Simulation summary

## CaCd7Zn8Te12Se4 (P1), no spin
HSEsol results
mass per unit volume: 5.59 g/cm3

## In3AsSe3 (Cm, #8)
r2SCAN+rVV10 results
compression modulus: 33 GPa

## barium copper telluride (BaCuTe2) (P4/nmm, #129)
r2SCANh results
E_form: -1.12 eV atom⁻¹

## (02-21) Sn16SeS31 surface (R3m, #160)
r²SCAN results
E_surf: 0.40 J m⁻²

## silver cadmium indium selenide (AgCdInSe3) (C222_1, #20), (130) face
r²SCAN results
remark: on (130), next to In and Se
dissociative adsorption barrier of gas-phase H2 (r2SCAN): 0.773 eV
r2SCAN activation energy for dissociation of adsorbed H2: 0.83 eV
E_TS(H2 dissociation, r²SCAN): 0.77 eV
final-state energy for H2 dissociation onto adjacent sites (r2SCAN): 0.15 eV

## Y7In3O2 (I4/mmm)
r2SCAN+rVV10 results
atomic volume: 23.4 Å³/atom

## intermetallic Li3BaAg (P2_1/m, #11)
r2SCAN+rVV10 results
calculated band gap: 0.00 eV

## magnesium zinc oxide (MgZn2O3) (Imm2, #44)
HSE results
E_form: -1.92 eV atom⁻¹